{"compound": "F⁻ formation from gaseous IrHF₂ by electron-induced ion-pair dissociation, leaving IrHF⁺", "method": "B2GP-PLYP-D3(BJ)//ωB97X-D3(BJ)", "remark": "not checked against measurements", "0 K thermochemical threshold energy [eV]": 10.78}
{"compound": "dissociative attachment process e + LaF₃ → F + LaF₂⁻ in the gas phase", "method": "CCSD(T)//ωB97X-D3(BJ)", "remark": "not checked against measurements", "0 K thermochemical threshold energy [eV]": 5.57}
{"compound": "gas-phase electron-impact dissociative ionization (CH₂SiH₃)₂ + e⁻ → H⁺ + SiH₃CHCH₂SiH₃ + 2e⁻", "system": "parent molecule: 1,4-disilabutane", "method": "PBE0-D3(BJ)//ωB97X-D3(BJ)", "remark": "not checked against measurements", "0 K thermochemical threshold energy [eV]": 17.50}
{"compound": "gas-phase dissociative electron attachment e⁻ + MoCl3(OMe) → MoCl3 + OCH3⁻", "method": "PBE0-D3(BJ)//ωB97X-D3(BJ)", "remark": "not checked against measurements", "0 K thermochemical threshold energy [eV]": 1.78}
{"compound": "the gas-phase dissociative electron attachment e⁻ + PtCl(CO)2 → Pt(CO)2⁻ + Cl", "method": "B2GP-PLYP-D3(BJ)//ωB97X-D3(BJ)", "remark": "not checked against measurements", "0 K thermochemical threshold energy [eV]": 1.04}
{"compound": "gas-phase ion-pair formation e⁻ + AsH2(iPr) → AsH(iPr)⁺ (rearranged) + H⁻ + e⁻", "method": "PBE0-D3(BJ)//ωB97X-D3(BJ)", "remark": "not checked against measurements", "0 K thermochemical threshold energy [eV]": 10.14}
{"compound": "gas-phase dissociative ionization e⁻ + InBr3(PMe3) → InBr3 + PMe3⁺ + 2 e⁻", "method": "PBE0-D3(BJ)//ωB97X-D3(BJ)", "remark": "not checked against measurements", "0 K thermochemical threshold energy [eV]": 9.11}
{"compound": "the gas-phase dissociative ionization e⁻ + PtOCl → PtCl⁺ + O + 2 e⁻", "method": "ωB97M-V//ωB97X-D3(BJ)", "remark": "not checked against measurements; unsure, as CCSD(T) disagrees; a ground state's spin is unsure; spin-contaminated", "0 K thermochemical threshold energy [eV]": 13.17}
{"compound": "the gas-phase dissociative electron attachment e⁻ + IrOBr4 → IrBr4 + O⁻", "method": "r²SCAN-D4//ωB97X-D3(BJ)", "remark": "not checked against measurements; a ground state's spin is unsure", "0 K thermochemical threshold energy [eV]": 2.00}
{"compound": "the gas-phase ion-pair formation e⁻ + RuEt(CO)2 → RuEt(CO)⁻ + CO⁺ + e⁻", "method": "CCSD(T)//ωB97X-D3(BJ)", "remark": "not checked against measurements; a ground state's spin is unsure", "0 K thermochemical threshold energy [eV]": 14.66}
{"compound": "H atom loss on electron ionization of gaseous SnH₂Cl leaving a rearranged SnHCl⁺ cation and 2 free electrons", "method": "CCSD(T)//ωB97X-D3(BJ)", "remark": "not checked against measurements", "0 K thermochemical threshold energy [eV]": 10.11}
{"compound": "the gas-phase ion-pair formation e⁻ + ZnMe(SMe) → ZnMe⁺ + SMe⁻ + e⁻", "method": "CCSD(T)//ωB97X-D3(BJ)", "remark": "not checked against measurements", "0 K thermochemical threshold energy [eV]": 8.92}
{"compound": "gas-phase dissociative ionization e⁻ + RhCp(CO)(PH3) → RhCp(PH3) + CO⁺ + 2 e⁻", "method": "PBE0-D3(BJ)//ωB97X-D3(BJ)", "remark": "not checked against measurements; a ground state's spin is unsure", "0 K thermochemical threshold energy [eV]": 16.47}
{"compound": "gas-phase dissociative ionization e⁻ + SiMe3(OMe) → SiMe3 + OCH3⁺ (rearranged) + 2 e⁻", "method": "CCSD(T)//ωB97X-D3(BJ)", "remark": "not checked against measurements", "0 K thermochemical threshold energy [eV]": 12.25}
{"compound": "gas-phase electron-impact dissociative ionization NbBr₅ + e⁻ → Br⁺ + NbBr₄ + 2e⁻", "method": "PBE0-D3(BJ)//ωB97X-D3(BJ)", "remark": "not checked against measurements", "0 K thermochemical threshold energy [eV]": 13.94}
{"compound": "gas-phase dissociative ionization e⁻ + Ru(allyl)(cod) → Ru(cod) + allyl⁺ + 2 e⁻", "system": "cod: 1,5-cyclooctadiene", "method": "ωB97M-V//ωB97X-D3(BJ)", "remark": "not checked against measurements", "0 K thermochemical threshold energy [eV]": 10.82}
{"compound": "gas-phase dissociative ionization e⁻ + Ta(SiMe3)Cl4 → Ta(SiMe3)Cl3 + Cl⁺ + 2 e⁻", "method": "B2GP-PLYP-D3(BJ)//ωB97X-D3(BJ)", "remark": "not checked against measurements", "0 K thermochemical threshold energy [eV]": 16.90}
{"compound": "PF₃⁻ formation from Rh(PF₃)₂ by gas-phase DEA with loss of neutral Rh(PF₃)", "method": "B2GP-PLYP-D3(BJ)//ωB97X-D3(BJ)", "remark": "not checked against measurements", "0 K thermochemical threshold energy [eV]": 1.95}
{"compound": "gas-phase electron–ScI₂ collision process yielding the ScI⁺ fragment ion, a neutral I atom and 2 free electrons", "method": "PBE0-D3(BJ)//ωB97X-D3(BJ)", "remark": "not checked against measurements", "0 K thermochemical threshold energy [eV]": 10.06}
{"compound": "the gas-phase dissociative electron attachment e⁻ + GaCl(NEt2) → GaCl + NEt2⁻", "method": "B2GP-PLYP-D3(BJ)//ωB97X-D3(BJ)", "remark": "not checked against measurements", "0 K thermochemical threshold energy [eV]": 0.25}
{"compound": "gas-phase DI process e⁻ + TiCl(NH₂)₂ → 2e⁻ + TiCl(NH₂)⁺ + NH₂", "method": "CCSD(T)//ωB97X-D3(BJ)", "remark": "not checked against measurements", "0 K thermochemical threshold energy [eV]": 11.36}
{"compound": "gas-phase negative ion formation via e⁻ + SiF₂(OSiH₃) → SiF(OSiH₃) + F⁻", "method": "PBE0-D3(BJ)//ωB97X-D3(BJ)", "remark": "not checked against measurements", "0 K thermochemical threshold energy [eV]": 1.35}
{"compound": "gas-phase dissociative electron attachment e⁻ + HfBr(NMe2) → HfBr + NMe2⁻", "method": "PBE0-D3(BJ)//ωB97X-D3(BJ)", "remark": "not checked against measurements; the spin-orbit correction may lower a closed shell slightly too much", "0 K thermochemical threshold energy [eV]": 3.69}
{"compound": "gas-phase formation of the bare Rh⁺ ion via e⁻ + Rh(O₂CH) → Rh⁺ + O₂CH + 2e⁻", "method": "CCSD(T)//ωB97X-D3(BJ)", "remark": "not checked against measurements; an atom's spin-orbit lowering may be too small", "0 K thermochemical threshold energy [eV]": 11.26}